First-principles data

wurtzite GaN [P63mc], Al on Ga's site next to Al on Ga's site, charge 0, atom: Al with 4 N at 1.89 to 1.90 Å, part of the defect
functional: HSE06 ΔSCF on r2SCAN geometries
remark: such values missed their lab check, which had only other elements
Al 2p core-level binding energy shift relative to substitutional Al on the Ga site in charge state 0: 0.03 eV

C-type scandia, complex of an interstitial hydrogen atom and aluminum incorporated on the scandium sublattice, charge +1, on the Sc site with 6 O at 2.12 Å, atom: Al with 6 O at 1.88 to 2.06 Å, part of the defect
functional: HSE06 ΔSCF on r2SCAN geometries
remark: such values missed their lab check, which had only other elements
Al 2p core-level binding energy shift relative to substitutional Al on the Sc site in charge state 0: 0.34 eV

Al2O3 on SiO2 (both amorphous), Al atom (bonded to 3 O at 1.68 to 1.79 Å and 1 H at 1.69 Å; bonded to the added H; 1.2 Å into the amorphous Al2O3 from the interface) at an O vacancy with added H (charge +1; 1.1 Å into the amorphous Al2O3 from the interface) in a stack
functional: HSE06 ΔSCF
remark: atoms' shifts narrowly missed their lab check; one small model of the interface; the frozen core made Al's shifts 12% off in test molecules
Al 2p core-level shift relative to the same atom in the defect-free structure: 0.62 eV

amorphous Al2O3 between TiN(001) electrodes with 5.2 more O per nm², Al atom (bonded to 4 O at 1.73 to 1.98 Å; 2.1 Å from the defect's centre; 3.6 Å into the amorphous Al2O3 from the electrode's outer plane) at an O vacancy (2.1 Å into the amorphous Al2O3 from the electrode's outer plane) in a stack
functional: LAK ΔSCF on r2SCAN geometries
remark: atoms' shifts narrowly missed their lab check; one small model of the interface; the stack has a lower, rebuilt form; the shift's zero is unsure by a few tenths of an eV; the frozen core made Al's shifts 12% off in test molecules
ΔEB(Al 2p) relative to the mean EB 3 to 5.5 Å from the metal in amorphous Al2O3 without the defect: 0.85 eV

4H-silicon carbide, complex of fluorine incorporated on the carbon sublattice and aluminum incorporated on the silicon sublattice, 4H polytype, charge 0, on the C site with 4 Si at 1.89 Å and the Si site with 4 C at 1.89 to 1.90 Å, atom: Al with 1 F at 1.85 Å and 3 C at 1.93 to 1.95 Å, part of the defect
functional: HSE06 ΔSCF on r2SCAN geometries
remark: such values missed their lab check, which had only other elements
Al 2p core-level binding energy shift relative to substitutional Al on the Si site in charge state -1: 1.49 eV

Al2O3 on InGaZn4O7 (both amorphous), Al atom (bonded to 5 O at 1.75 to 2.08 Å; bonded to the added O; 2.1 Å into the amorphous Al2O3 from the interface) at interstitial O (charge -2; 0.3 Å into the amorphous Al2O3 from the interface) in a stack
functional: HSE06 ΔSCF
remark: atoms' shifts narrowly missed their lab check; one small model of the interface; includes a wider rearrangement of the stack; atoms move off their sites; the frozen core made Al's shifts 12% off in test molecules
Al 2p core-level shift relative to the same atom in the defect-free structure: -1.46 eV

Al2O3 on In3GaZn2O8 (both amorphous), Al atom (bonded to 3 O at 1.72 to 1.80 Å and 1 Al at 2.75 Å; 1.6 Å from the defect's centre; 0.4 Å into the amorphous Al2O3 from the interface) at an O vacancy (charge 0; 1.2 Å into the amorphous Al2O3 from the interface) in a stack
functional: r2SCAN ΔSCF on HSE06 geometries
remark: atoms' shifts narrowly missed their lab check; one small model of the interface; the frozen core made Al's shifts 12% off in test molecules
Al 2p core-level shift relative to the same atom in the defect-free structure: -0.56 eV

Al2O3 on (0001)-oriented Al0.25Ga0.75N, Al atom (bonded to 1 O at 1.77 Å, 1 F at 1.79 Å and 2 N at 1.86 to 1.89 Å; bonded to the added F; 0.6 Å into the Al0.25Ga0.75N from the interface at the Ga face (0001) of Al0.25Ga0.75N) at an N vacancy with added F (charge 0; 0.6 Å into the Al0.25Ga0.75N from the interface at the Ga face (0001) of Al0.25Ga0.75N) in a stack
functional: HSE06 ΔSCF
remark: atoms' shifts narrowly missed their lab check; one small model of the interface; the glass has partly ordered; the frozen core made Al's shifts 12% off in test molecules
shift in the aluminum 2p core-electron binding energy from its mean inside the pristine Al0.25Ga0.75N: 1.08 eV

zinc-blende aluminum arsenide, selenium incorporated on the arsenic sublattice, charge +1, atom: Al with 3 As at 2.44 Å and 1 Se at 2.55 Å, 2.6 Å from the defect
functional: r2SCAN ΔSCF
remark: such values missed their lab check, which had only other elements; one k-point can split like atoms by about 0.3 eV
Al 2p core-level shift relative to the perfect crystal: 0.78 eV
Al 2p BE shift due to initial-state effects, relative to the perfect lattice: 0.74 eV
ΔEB(Al 2p) due to final-state effects (vs. the pristine host): 0.04 eV

rhombohedral LAO [No. 167], oxygen divacancy, charge 0, atom: Al with 4 O at 1.90 to 1.91 Å, 1.9 Å from the defect
functional: PBEsol ΔSCF on r2SCAN geometries
remark: such values missed their lab check, which had only other elements
Al 2p core-level shift relative to the perfect crystal: -0.88 eV

HfO2 on Al2O3 (both amorphous), Al atom (bonded to 3 O at 1.76 to 1.80 Å and 1 Al at 2.72 Å; 1.6 Å from the defect's centre; 3.1 Å into the amorphous Al2O3 from the interface) at an O vacancy (charge 0; 3.1 Å into the amorphous Al2O3 from the interface) in a stack
functional: HSE06 ΔSCF
remark: atoms' shifts narrowly missed their lab check; one small model of the interface; the frozen core made Al's shifts 12% off in test molecules
Al 2p core-level shift relative to the same atom in the defect-free structure: -0.51 eV

Al2O3 on Ge(001), Al atom (bonded to 5 O at 1.77 to 2.07 Å; 3.6 Å from the defect's centre; 4.4 Å into the amorphous Al2O3 from the interface) at an O vacancy (charge 0; 3.5 Å into the amorphous Al2O3 from the interface) in a stack
functional: r2SCAN ΔSCF on HSE06 geometries
remark: atoms' shifts narrowly missed their lab check; one small model of the interface; the frozen core made Al's shifts 12% off in test molecules
Al 2p chemical shift from the average binding energy in the bulk-like region of the amorphous Al2O3 in the absence of the defect: -0.50 eV

baddeleyite-type hafnia, complex of calcium incorporated on the hafnium sublattice and aluminum incorporated on the hafnium sublattice, charge -3, atom: Al with 6 O at 1.82 to 2.17 Å, part of the defect
functional: PBEsol ΔSCF on r2SCAN geometries
remark: such values missed their lab check, which had only other elements
Al 2p core-level binding energy shift relative to substitutional Al on the Hf site in charge state -1: -0.66 eV

polar-oriented Al0.25Ga0.75N with Si3N4 overlayers, Al atom (bonded to 4 N at 1.80 to 1.95 Å; 3.7 Å from the defect's centre; 1.4 Å into the Al0.25Ga0.75N from the interface at the N face (000-1) of Al0.25Ga0.75N) at interstitial H (charge -1; 4.6 Å into the Al0.25Ga0.75N from the interface at the N face (000-1) of Al0.25Ga0.75N) in a stack
functional: HSE06 ΔSCF
remark: atoms' shifts narrowly missed their lab check; one small model of the interface; the frozen core made Al's shifts 12% off in test molecules
shift in the aluminum 2p core-electron binding energy from its mean inside the pristine Al0.25Ga0.75N: -0.61 eV

Al2O3 on InGa3Zn2O8 (both amorphous), Al atom (bonded to 4 O at 1.74 to 1.78 Å; 2.2 Å from the defect's centre; 0.1 Å into the amorphous InGa3Zn2O8 from the interface) at an O vacancy (charge 0; 0.2 Å into the amorphous InGa3Zn2O8 from the interface) in a stack
functional: PBEsol ΔSCF on HSE06 geometries
remark: atoms' shifts narrowly missed their lab check; one small model of the interface; the frozen core made Al's shifts 12% off in test molecules; includes this model's interface dipole
Al 2p chemical shift from the average binding energy in the bulk-like region of the amorphous Al2O3 in the absence of the defect: -0.10 eV
initial-state part of ΔEB(Al 2p) w.r.t. the mean EB of interior sites in amorphous Al2O3 with the defect absent: 0.07 eV
final-state shift ΔEFS(Al 2p) vs. the mean line inside a-Al2O3 without the defect: -0.17 eV

orthorhombic Hf0.5Zr0.5O2(100) on amorphous Al2O3, Al atom (bonded to 6 O at 1.86 to 2.06 Å; bonded to the added O; 2.4 Å into the amorphous Al2O3 from the interface) at interstitial O (charge -2; 3.4 Å into the amorphous Al2O3 from the interface) in a stack
functional: r2SCAN ΔSCF on HSE06 geometries
remark: atoms' shifts narrowly missed their lab check; one small model of the interface; the alloy is an ordered stand-in; includes a wider rearrangement of the stack; a lower structure may be missing; the frozen core made Al's shifts 12% off in test molecules
Al 2p chemical shift from the average binding energy in the bulk-like region of the amorphous Al2O3 in the absence of the defect: -0.17 eV

amorphous Al2O3 on bixbyite In2O3(001), Al atom (bonded to 1 F at 1.73 Å and 4 O at 1.80 to 1.96 Å; bonded to the added F; 1.7 Å into the amorphous Al2O3 from the interface) at an O vacancy with added F (charge +1; 1.4 Å into the amorphous Al2O3 from the interface) in a stack
functional: r2SCAN ΔSCF on HSE06 geometries
remark: atoms' shifts narrowly missed their lab check; one small model of the interface; the frozen core made Al's shifts 12% off in test molecules
Al 2p chemical shift from the average binding energy in the bulk-like region of the amorphous Al2O3 in the absence of the defect: 0.42 eV

ZrO2 on Al2O3 (both amorphous), Al atom (bonded to 4 O at 1.84 to 1.87 Å; 1.7 Å from the defect's centre; 2.7 Å into the amorphous Al2O3 from the interface) at an O vacancy (charge 0; 1.1 Å into the amorphous Al2O3 from the interface) in a stack
functional: PBEsol ΔSCF on HSE06 geometries
remark: atoms' shifts narrowly missed their lab check; one small model of the interface; the frozen core made Al's shifts 12% off in test molecules
Al 2p chemical shift from the average binding energy in the bulk-like region of the amorphous Al2O3 in the absence of the defect: -0.86 eV
initial-state part of ΔEB(Al 2p) w.r.t. the mean EB of interior sites in amorphous Al2O3 with the defect absent: -0.15 eV
final-state shift ΔEFS(Al 2p) vs. the mean line inside a-Al2O3 without the defect: -0.71 eV

wurtzite aluminum nitride [No. 186], complex of a nitrogen self-interstitial and gallium incorporated on the aluminum sublattice, charge +3, atom: Al with 5 N at 1.84 to 2.30 Å and 3 Al at 2.59 to 2.60 Å, 2.3 Å from the defect
functional: HSE06 ΔSCF on r2SCAN geometries
remark: such values missed their lab check, which had only other elements
Al 2p core-level shift relative to the perfect crystal: 1.77 eV

Ti3AlC(001)/a-HfO2/Ti3AlC(001) MIM structure, Al atom (bonded to 1 O at 1.93 Å and 7 Ti at 2.74 to 3.10 Å; 3.1 Å from the defect's centre; in the electrode's outer plane) at a Ti vacancy (in the electrode's outer plane) in a stack
functional: r2SCAN ΔSCF
remark: atoms' shifts narrowly missed their lab check; one small model of the interface; the stack's own moments are left out; the frozen core made Al's shifts 12% off in test molecules
Al 2p core-level shift relative to the same atom in the defect-free structure: -0.18 eV

cubic yttria, complex of zirconium incorporated on the yttrium sublattice and aluminum incorporated on the yttrium sublattice, charge -1, on the Y site with 6 O at 2.25 to 2.33 Å, atom: Al with 3 O at 1.82 to 1.86 Å and 2 Y at 2.98 to 2.99 Å, part of the defect
functional: HSE06 ΔSCF on r2SCAN geometries
remark: such values missed their lab check, which had only other elements
Al 2p core-level binding energy shift relative to substitutional Al on the Y site in charge state 0: -1.59 eV

zinc-blende ZnS [F-43m], Al on Zn's site next to a vacancy of S, charge -1, atom: Al with 3 S at 2.32 to 2.43 Å and 1 Zn at 2.49 Å, part of the defect
functional: HSE06 ΔSCF on r2SCAN geometries
remark: such values missed their lab check, which had only other elements
Al 2p core-level binding energy shift relative to substitutional Al on the Zn site in charge state +1: -1.84 eV